Computed values

| Compound | Space group | observed | Functional | Remark | Result |
|---|---|---|---|---|---|
| ZnIn2Te2S2 | P1 | - | r2SCAN and r2SCAN+rVV10 | - | ε_∞ 7.28; ε_ionic 3.45; RI 2.70; birefringence Δn 0.185; sub-bandgap reflectance 0.211; electronic dipole polarizability 32.2 Å³ per formula unit |
| MgPt3O6 | Cmmm | - | hybrid DFT (HSE06) | - | ε_∞ 7.71; RI 2.78; birefringence Δn 0.481; sub-bandgap reflectance 0.221; electronic dipole polarizability 18.5 Å³ per formula unit |
| BaYAgS3 | P2_1/m | - | r2SCAN and r2SCAN+rVV10 | - | ε_∞ 5.63; ε_ionic 7.80; RI 2.37; birefringence Δn 0.139; sub-bandgap reflectance 0.166; electronic dipole polarizability 21.6 Å³ per formula unit |
| MgCoCr4O8 | F-43m | - | hybrid DFT (HSE06) | - | ε_∞ 4.32; RI 2.08; birefringence Δn 0.000; sub-bandgap reflectance 0.123; electronic dipole polarizability 18.2 Å³ per formula unit |
| NaCeSe2 | R-3m | - | hybrid DFT (HSE06) | - | ε_∞ 5.30; RI 2.30; birefringence Δn 0.253; sub-bandgap reflectance 0.155; electronic dipole polarizability 15.4 Å³ per formula unit |
| arsenic pentasulfide | Fdd2 | As2S5 (amorphous): refractive index = 2.2 (at 633 nm) | r2SCAN and r2SCAN+rVV10 | - | ε_∞ 5.39; ε_ionic 2.24; RI 2.32; birefringence Δn 0.623; sub-bandgap reflectance 0.158; electronic dipole polarizability 27.3 Å³ per formula unit |
| Gd3Y5O12 | P1 | - | r2SCAN and HSE06 | - | ε_∞ 3.62; ε_ionic 9.50; RI 1.90; birefringence Δn 0.001; sub-bandgap reflectance 0.097; electronic dipole polarizability 33.9 Å³ per formula unit |
| CaAg2SiS4 | I222 | - | DFT (r2SCAN) | - | ε_∞ 5.95; ε_ionic 8.42; RI 2.44; birefringence Δn 0.235; sub-bandgap reflectance 0.175; electronic dipole polarizability 25.2 Å³ per formula unit |
| lithium barium phosphate | P31c | - | hybrid DFT (HSE06) | - | ε_∞ 2.62; RI 1.62; birefringence Δn 0.018; sub-bandgap reflectance 0.056; electronic dipole polarizability 8.26 Å³ per formula unit |
| Ba3Gd4O9 | R3 | - | r2SCAN and HSE06 | - | ε_∞ 3.76; RI 1.94; birefringence Δn 0.016; sub-bandgap reflectance 0.102; electronic dipole polarizability 32.4 Å³ per formula unit; frequency of the highest polar LO mode 644 cm-1 |
| Li4NpO5 | I4/m | - | r2SCAN and HSE06 | - | ε_∞ 3.80; ε_ionic 10.9; RI 1.95; birefringence Δn 0.021; sub-bandgap reflectance 0.104; electronic dipole polarizability 11.3 Å³ per formula unit |
| Dion–Jacobson RbNdTa2O7 | P4/mmm | - | hybrid DFT (HSE06) | - | ε_∞ 3.61; RI 1.90; birefringence Δn 0.099; sub-bandgap reflectance 0.096; electronic dipole polarizability 18.6 Å³ per formula unit |
| lithium thioantimonite | Pna2_1 | - | DFT (r2SCAN) | - | ε_∞ 5.03; ε_ionic 6.48; RI 2.24; birefringence Δn 0.195; sub-bandgap reflectance 0.147; electronic dipole polarizability 18.9 Å³ per formula unit |
| CsAuTe | Pmma | - | r2SCAN and r2SCAN+rVV10 | - | ε_∞ 5.55; ε_ionic 2.69; RI 2.36; birefringence Δn 0.745; sub-bandgap reflectance 0.163; electronic dipole polarizability 16.8 Å³ per formula unit |
| SbP2O6F | C2/c | - | DFT (r2SCAN) | has imaginary modes | ε_∞ 2.75; RI 1.66; birefringence Δn 0.099; sub-bandgap reflectance 0.061; electronic dipole polarizability 13.5 Å³ per formula unit; frequency of the highest polar LO mode 1341 cm-1 |
| In2CrF6 | P-1 | - | r2SCAN+U and HSE06 | - | ε_∞ 3.02; ε_ionic 6.96; RI 1.74; birefringence Δn 0.198; sub-bandgap reflectance 0.072; electronic dipole polarizability 12.1 Å³ per formula unit |